BaPb2Sb2 (#166), Sb-121 Mossbauer data
functional: r2SCAN+rVV10
isomer shift (IS) at the Sb site relative to InSb: 0.09 mm/s
eQV_zz(Sb): 4.41 mm/s
EFG tensor eigenvalue Vzz for Sb: -10.1 ×10²¹ V/m²
EFG asymmetry parameter η at the Sb site: 0.00

ScRh4Sn2 (#166)
functional: DFT (r2SCAN)
EFG tensor eigenvalue Vzz for Sc: -0.01 ×10²¹ V/m²
EFG tensor eigenvalue Vzz for Sn: 1.71 ×10²¹ V/m²
EFG asymmetry parameter η at the Sn site: 0.00

Nb2O2(Se2O5)(SeO3)2 (Pc)
functional: r2SCAN shifted to the HSE06 gap
refractive index n along [010] at λ = 589 nm: 2.05
n(589 nm) nearly ⊥ ab: 2.11
index of refraction at 6° to the a-axis for a wavelength of 589 nm: 2.16

CaNiO3 (#140)
functional: r2SCAN+U
daylight transmission at 10 nm thickness: 61 %
spectral width of the hyperbolic regime: 0.00 eV
absorptive part ε2 of the interband dielectric function averaged from 800 to 2500 nm: 16

CoCr2Te4 (#12)
functional: DFT (r2SCAN)
mean Bader charge on cobalt atoms: 0.36 e
mean Bader charge on chromium atoms: 0.96 e
mean Bader charge on tellurium atoms: -0.57 e

CuBeAsO4 (#82)
functional: DFT (r2SCAN)
theoretical energy band gap: 0.55 eV

Co4Ni2Pd3 (#12)
functional: DFT (r2SCAN)
ΔHf: 0.04 eV per atom

Ta2InB (#194)
functional: DFT (r2SCAN)
remark: metallic, and in good metals electrons carry most of the heat
bulk/shear modulus ratio: 1.58
compressional wave velocity: 5.00 km s⁻¹
speed of sound (transverse waves): 2.93 km s⁻¹
average acoustic velocity: 3.25 km s⁻¹
TD: 382 K
κL,min: 0.94 W/mK

FeCuSb6 (C2/m)
functional: DFT (r2SCAN)
free-carrier plasma frequency: 2.33 eV
rms Fermi velocity ⟨v_F²⟩^(1/2): 3.91 ×10⁵ m/s
λ × ρ0: 38.4 ×10⁻¹⁶ Ω m²
lowest plasma frequency ωp: 2.15 eV
plasma frequency along the direction where it is highest: 2.49 eV
best-axis ρλ: 33.1 ×10⁻¹⁶ Ω m²

Sc4VRu5 (#123)
functional: DFT (r2SCAN)
closest V–Ru contact distance: 2.62 Å
closest Sc–Ru contact distance: 2.71 Å

Mn2TiF8 (C2/m)
functional: r2SCAN+U
theoretical direct band gap deformation potential ∂Eg,dir/∂ln V: 2.66 eV
d ln M/d ln V: 0.03
incompressibility K: 56.7 GPa

CaBi2SnO6 (R3)
functional: DFT (r2SCAN)
EFG tensor eigenvalue Vzz for Ca: 2.34 ×10²¹ V/m²
EFG asymmetry parameter η at the Ca site: 0.00
Ca quadrupolar coupling magnitude: 2.31 MHz
max. NQR freq. (Ca): 0.495 MHz
EFG tensor eigenvalue Vzz for Sn: 3.48 ×10²¹ V/m²
EFG asymmetry parameter η at the Sn site: 0.00

Sc4HfPd5 (#123)
functional: DFT (r2SCAN)
ε2 at 3 eV excluding the intraband (Drude) term: 4.2
ε2 at 5 eV excluding the intraband (Drude) term: 14

Ba2AuZn3Ge4 (#115)
functional: DFT (r2SCAN)
reflectance trough wavelength: 700 nm
dip reflectance: 44 %

Ta2NbRh3 (#123)
functional: DFT (r2SCAN)
absorptive part ε2 of the interband dielectric function averaged from 800 to 2500 nm: 23

La2YAuTe5 (Cmc21)
functional: hybrid DFT (HSE06)
theoretical minimum direct band gap: 0.46 eV
theoretical SOC-corrected band gap: 0.40 eV
theoretical min. direct gap (incl. SOC): 0.40 eV

BaCaSn (Pnma)
functional: DFT (r2SCAN)
hole effective mass along the a axis: 0.61 mₑ
hole effective mass along b: 0.65 mₑ
hole mass parallel to the c-axis: 4.2 mₑ

MnRuGe (#189)
functional: DFT (r2SCAN)
Mn 3d partial density of states at the Fermi level per eV per Mn atom: 0.19
Ru 4d partial density of states at the Fermi level per eV per Ru atom: 0.49
Ge 4s partial density of states at the Fermi level per eV per Ge atom: 0.044
Ge 4p partial density of states at the Fermi level per eV per Ge atom: 0.18

La4Cu3Bi8 (#115)
functional: r2SCAN+rVV10
reflectance trough wavelength: 680 nm
dip reflectance: 44 %

Y6FeSi2S14 (P3)
functional: DFT (r2SCAN)
B0: 72 GPa

YMg2GeN (#123)
functional: DFT (r2SCAN)
closest Mg–N contact distance: 2.13 Å
closest Y–N contact distance: 2.36 Å
closest Y–Ge contact distance: 3.01 Å

Ti3WMn2 (P4/mmm)
functional: DFT (r2SCAN)
mean Bader charge on titanium atoms: 1.07 e
mean Bader charge on tungsten atoms: -1.49 e
mean Bader charge on manganese atoms: -0.85 e

HgInGaTe4 (I-4)
functional: r2SCAN shifted to the HSE06 gap + SOC
n∞: 3.14
electronic dielectric constant: 9.84
n(589 nm): 3.92
birefringence in the long-wavelength limit: 0.077
589 nm birefringence: 0.052
optical absorption edge at 1 μm⁻¹ (direct transitions only): 1.29 eV

Tl2AcBiS4 (#10)
functional: r2SCAN+rVV10
n(Tl 6s) per atom summed over filled states: 1.9
mean energy of the filled thallium 6s states measured from the valence band edge: -4.32 eV
n(Tl 6p) per atom summed over filled states: 0.9
n(Bi 6s) per atom summed over filled states: 2.0
mean energy of the filled bismuth 6s states measured from the valence band edge: -10.14 eV
n(Bi 6p) per atom summed over filled states: 2.1